formula & case & theory & remark & isotropic ²⁷Al hyperfine coupling a [MHz] & axial ²⁷Al hyperfine coupling b (A∥ = a + 2b) [MHz] \\
\hline
aluminum nitride & Fe(Al) center, charge -1, spin 2, about Cs symmetry, nucleus: Al with 4 N at 1.84 to 1.91 Å, 3.13 Å from the atom with the most spin, mean of 2 alike & PBEsol on HSE06 geometries & not a gapped ground state in this method; the isotropic part lacks core polarization & 2.56 & 0.57 \\